When tetragonal Fe<sub>5</sub>NiGa<sub>2</sub> (I4/mmm) ((100) biaxial strain, ε = -2%) is calculated with PBEsol, the volume per atom is 11.2 Å^3/atom.